{"compound": "interstitial O in amorphous Ga-Zn-O with an Ga/Zn atomic ratio of 2/1", "system": "mean over 3 sites with 1 Ga + 3 Zn around the defect's anion", "method": "HSE06 hybrid DFT", "remark": "a learned potential made the glass; not checked against measurements; a lower hop is often missed", "lowest single-hop barrier (charge -2, the spare oxide ion moves on) [eV]": 0.80}
{"compound": "an O vacancy in amorphous Sn-Zn oxide (Sn:Zn = 1:1)", "system": "mean over sites", "method": "HSE06 (relaxed in HSE06)", "remark": "a learned potential made the glass; not checked against measurements", "E_m,min for one vacancy hop, q = +2 [eV]": 0.54}